First-principles data

| compound | space group | system | method | N–Sn bond length at the defect [Å] |
|---|---|---|---|---|
| bixbyite In2O3 | Ia-3 | N on O's site next to Sn on In's site, charge 0, C1 symmetry | RPBE at r²SCAN's lattice | 2.071 |